DFT results

scission of Al(CH3)2ClI* into Al(CH3)2I* and Cl* on γ-TiAl(110) terminated by Al; rev-vdW-DF2 (remark: this method missed its lab check; a lower path, on which other bonds change too, may exist; a reactant or product has no intact minimum; further bonds break past the saddle); barrier height from the adsorbed reactant to the transition state 0.83 eV
tetragonal (P42/nmc) HfO2, clamped to the polar phase's (101) plane at -2% biaxial strain, in its own lowest orientation; HSE06 on r2SCAN+rVV10 geometries (remark: not checked against measurements); calculated band gap 6.35 eV
amorphous oxide with a metal composition of In:Ga:Zn = 2:3:1, Ga atom (bonded to 4 O; 3.37 Å from the defect) at an O vacancy holding one H (charge -1; as H on metal; the missing O was bonded to 1 In and 2 Ga; nearest metals Ga at 2.0 Å, In at 2.1 Å, Ga at 2.2 Å, Ga at 2.6 Å and Ga at 3.4 Å); DFT (r2SCAN) (remark: such values missed their lab check; a learned potential made the glass; it may ionize in a larger cell; metals trap two of the electrons, and in HSE06 such forms are almost never as stable as charge +1); NQCC C_Q for Ga-71 -8.9 MHz; η_Q 0.60
Os [P63/mmc], slip by 1/3[-1-123] on (11-22); RPBE on r2SCAN geometries (remark: not checked against measurements); unstable stacking fault energy γ_usf with in-plane relaxation also allowed 2705 mJ/m²